Simulation summary

formula  symmetry  system  method  remark  result
(010) Sn3CuNi3 surface  Cm  d_slab = 4.0 Å  r2SCAN  -  surface energy σ 1.10 J m-2
TaNa2CsS4  I-42m  point defect Pb_Na, site fraction 1/8  RS-DDH  -  theoretical widest DOS gap near the Fermi level EF 2.093 eV; theoretical E_gap (HOMO-LUMO) 1.968 eV; total spin magnetic moment of the cell 1 μ_B; maximum local spin moment 0.315 μ_B
PdLa2As2  P63/mmc  neutral point defect La_i, 30 atoms per supercell, pure elements as reference  optB88-vdW  doubtful: it includes the strain energy of another functional's geometry  formation enthalpy 2.44 eV
(110) NiPd4Mg5 surface  P4/mmm  d_slab = 8.5 Å  HISS  doubtful  DOS near EF (about ±0.2 eV) 0.293 states/eV per atom
Si4C3Ge  Pm  neutral C-on-Si antisite (next to 3 C and 1 Ge), 32-atom cell  PBEsol  doubtful: a reported test of magnetic order or of stability may not show what is said of it  DOS near EF (about ±0.4 eV) 0.092 states/eV per atom
(100) Sn2SbSe4 surface  Fdd2  d_slab = 6.9 Å  rMS-RPBEl  -  WF 5.12 eV
cubic perovskite MoBaO3  Pm-3m  point defect Ge_Mo, 25% Ge doping  SCAN  -  DOS near EF (about ±0.4 eV) 0.323 states/eV per atom
alpha-SrCN2  Pnma  point defect Pb_Sr, site fraction 1/8  r2SCAN  -  theoretical widest DOS gap near the Fermi level EF 3.530 eV; theoretical E_gap (HOMO-LUMO) 3.530 eV